At the HSE06 + SOC level, holes in the valence band of ordered Ba1.5Sr0.5GeO4 in P-3m1, trigonal (remark: The holes are so heavy that they may hop rather than move in bands, which the calculation assumes) shows a Seebeck coefficient (1e+18 cm⁻³ doping, 900 K) of 897 μV/K, a Seebeck coefficient (1e+19 cm⁻³ doping, 900 K) of 699 μV/K, a Seebeck coefficient (1e+20 cm⁻³ doping, 900 K) of 501 μV/K and a Seebeck coefficient (1e+21 cm⁻³ doping, 900 K) of 306 μV/K. According to r²SCAN+rVV10, K2LiInAs2 in Cmce (at 300 K) has a median speed of the phonons responsible for heat conduction along the hardest heat-flow direction of 1.5 km s⁻¹ and a median lifetime of phonons carrying heat along the worst-conducting direction of 18 ps. At the r2SCAN meta-GGA level, Cu3 P1 S4 in Pmn2_1, orthorhombic shows a maximum TSM electromechanical coupling k² of 0.4 %, a largest effective transverse piezoelectric coefficient of a clamped film of 0.18 C/m2 and a highest figure of merit for piezoelectric energy harvesting of 0.3 GPa. According to r2SCAN meta-GGA, Pd3 Ru1 Sc4 in P4/mmm, tetragonal has an a-axis resistivity at 300 K of 11 micro-ohm cm and a ρc(300 K) of 7.8 micro-ohm cm.